Calculated properties

WC predicts that a zirconium substitutional on hafnium (Zr$_{\mathrm{Hf}}$) in HfTiP (P31m) (1-in-9 replacement) has a near-Fermi-level density of states (DOS, window half-width ≈ 0.4 eV) of 0.822 states/eV per atom.

PBEsol gives a film with its surfaces parallel to the (010) planes of TiVO$_4$ (approximately 8 Å in thickness, {100}-oriented in the parent tetragonal frame, selenium in place of the outermost oxygen) a computed energy gap of 0.00 eV.

HSE06 predicts that the MgZn$_2$O$_3$(11$\bar{2}$0) surface (P$\bar{3}$m1) (slab thickness = 6.0 Å) has an E$_{vac}$ − E$_{CBM}$ of 3.61 eV.

vdW-DF3-opt2 gives the (110) surface of Ti2FePtSb2 (I-42d) (8.5 Å film) an ionization potential of 4.60 eV.

r2SCAN+rVV10 predicts that a neutral titanium vacancy (V$_{\mathrm{Ti}}$) in TiMo$_3$ (Cmmm) (supercell size: 36 atoms, chemical potential limit: Mo-rich) has an E$_{form}$ of 2.93 eV.

HISS gives a film with its surfaces parallel to the (11$\bar{2}$0) planes of CaLa$_2$Ir (around 8 Å in thickness, indices relative to the ordered structure's axes) a near-Fermi-level density of states (DOS, window half-width ≈ 0.2 eV) of 0.860 states/eV per atom.

vdW-DF predicts that Ir5Rh4 (I4/mmm) has a near-Fermi-level density of states (DOS, window half-width ≈ 0.2 eV) of 1.024 states/eV per atom.

PBEsol gives LaAuO (P4/nmm) a single-crystal elastic constant C44 of 7.77 GPa and a Poisson's ratio (Voigt–Reuss–Hill average) of 0.387.